{"formula": "gas-phase dissociation InMe(NCO)⁻ → InMe⁻ + NCO", "xc": "ωB97M-V//ωB97X-D3(BJ)", "remark": "not checked against measurements", "ΔE of dissociation at 0 K [eV]": 4.71}
{"formula": "gas-phase dissociation NiF(acac)⁺ → Ni(acac) + F⁺", "case": "acac: acetylacetonato", "xc": "ωB97M-V//ωB97X-D3(BJ)", "remark": "not checked against measurements; a ground state's spin is unsure; spin-contaminated", "ΔE of dissociation at 0 K [eV]": 13.27}
{"formula": "TaCl3Br + Br⁺ dissociation channel of the isolated, rearranged TaCl3Br2⁺ ion", "xc": "ωB97M-V//ωB97X-D3(BJ)", "remark": "not checked against measurements", "ΔE of dissociation at 0 K [eV]": 4.93}
{"formula": "gas-phase dissociation PMe2Ph⁺ → PMePh⁺ + CH3", "xc": "ωB97M-V//ωB97X-D3(BJ)", "remark": "not checked against measurements", "ΔE of dissociation at 0 K [eV]": 2.65}
{"formula": "the gas-phase dissociation MoCp2Cl⁻ → MoCp2 + Cl⁻", "xc": "ωB97M-V//ωB97X-D3(BJ)", "remark": "not checked against measurements", "ΔE of dissociation at 0 K [eV]": 0.94}
{"formula": "gas-phase dissociation HfI(NMe2)2⁺ → HfI(NMe2) + NMe2⁺", "xc": "ωB97M-V//ωB97X-D3(BJ)", "remark": "not checked against measurements; a ground state's spin is unsure; the ion is taken intact, though it has a lower isomer", "ΔE of dissociation at 0 K [eV]": 6.78}
{"formula": "the gas-phase dissociation Hf(CH2Ph)Cl3⁺ (rearranged) → Hf(CH2Ph)Cl2⁺ (rearranged) + Cl", "xc": "ωB97M-V//ωB97X-D3(BJ)", "remark": "not checked against measurements", "ΔE of dissociation at 0 K [eV]": 3.12}
{"formula": "gas-phase dissociation Ru(Me-amd)(CO)2⁺ → Ru(CO)2 + Me-amd⁺ (rearranged)", "case": "Me-amd: N,N'-dimethylacetamidinato", "xc": "ωB97M-V//ωB97X-D3(BJ)", "remark": "not checked against measurements; a ground state's spin is unsure", "ΔE of dissociation at 0 K [eV]": 5.16}
{"formula": "dissociation of CoF(OH)⁻ into Co(OH) and F⁻ in the gas phase", "xc": "ωB97M-V//ωB97X-D3(BJ)", "remark": "not checked against measurements; spin-contaminated", "ΔE of dissociation at 0 K [eV]": 3.60}
{"formula": "the gas-phase dissociation Pt(CO)2(OH2)⁺ → Pt(CO)2 + H2O⁺", "xc": "ωB97M-V//ωB97X-D3(BJ)", "remark": "not checked against measurements; a structure keeps a stray imaginary mode", "ΔE of dissociation at 0 K [eV]": 4.82}
{"formula": "removal of one neutral chlorine atom from gaseous WF3Cl2⁻ to leave WF3Cl⁻", "xc": "ωB97M-V//ωB97X-D3(BJ)", "remark": "not checked against measurements", "ΔE of dissociation at 0 K [eV]": 4.02}
{"formula": "gas-phase dissociation Ni(EtCp)H⁻ → Ni(EtCp)⁻ + H", "xc": "ωB97M-V//ωB97X-D3(BJ)", "remark": "not checked against measurements; the double hybrid and the other functionals disagree; a ground state's spin is unsure", "ΔE of dissociation at 0 K [eV]": 3.49}